compound  case  method  remark  electronic energy change of the reaction, ΔE [eV]  free energy of reaction, ΔGr, at 200 °C and a partial pressure of 1 bar for each gas [eV]  free energy of reaction, ΔGr, at 300 °C and a partial pressure of 1 bar for each gas [eV]  free energy of reaction, ΔGr, at 400 °C and a partial pressure of 1 bar for each gas [eV]
reaction Ru(C2H5)Cp(CO)2(g) + 16/3 O3(g) → Ru(s) + 9 CO2(g) + 5 H2(g)  -  rev-vdW-DF2  this method missed its lab check, putting depositions too far uphill  -39.15  -44.21  -45.13  -46.05
reaction Mo(PhEt)2(g) + 8 N2H4(g) → Mo(s) + 16 HCN(g) + 18 H2(g)  PhEt: ethylbenzene  rev-vdW-DF2  this method missed its lab check, putting depositions too far uphill  19.85  -2.12  -5.66  -9.24
the reaction 1/2 [RhCl(CO)2]2(g) + 1/6 (CH3)2NNH2(g) → Rh(s) + 1/3 HCN(g) + 2 CO(g) + HCl(g)  -  rev-vdW-DF2  this method missed its lab check, putting depositions too far uphill  2.10  0.07  -0.31  -0.68